Computed values

## (0 1 0) monoclinic barium strontium oxide BaSr₅O₆ surface (C2/m, monoclinic), 5.5 Å slab
HSE results
EA: 1.6 eV

## (0 1 0) α-lead(IV) oxide surface, 14.8 Å slab
LDA results
EA: 7.4 eV

## (11-20) rhombohedral Ge₄S₄SnTe surface (R3m, rhombohedral), 3.9 Å slab
r²SCAN results
EA: 3.8 eV

## rhombohedral BrHIY (R3m, rhombohedral), 2D form, N = 2 layers
rev-vdW-DF2 results
remark: doubtful
EA: 3.3 eV

## (1 1 0) orthorhombic Al₂PSb surface (Pmc2₁, orthorhombic), 10.6 Å slab
LAK results
EA: 3.6 eV

## rhombohedral AsCaClZn (R-3m, rhombohedral), 2D form, thickness 1 layer
optB86b-vdW results
EA: 4.1 eV

## (0 1 0) orthorhombic rubidium copper tantalum selenide Rb₂CuTaSe₄ surface (Fddd, orthorhombic), 13.8 Å slab
HSE results
EA: 2.6 eV

## (1 1 0) cubic AtH₄N surface (P-43m, cubic), 6.2 Å slab
HSE results
EA: 2.2 eV

## BiSbTe2Se, neutral Se-on-Te antisite (site 1 of 4) in a sheet, 20-atom cell
GGA-PBEsol results
remark: doubtful
EA: 4.8 eV

## Ga₈Se₅Te₃, As substituting for Se (site 1 of 5) in a sheet, 6.67% As-doped
GGA-PBEsol results
remark: doubtful
EA: 5.4 eV

## In2TeS, Se substituting for S in a sheet, 1 in 9
HSE results
remark: doubtful
EA: 4.5 eV

## InGaAl3P5 (R3m), (11-20) surface, 3.9 Å film
GGA-PBEsol results
EA: 3.8 eV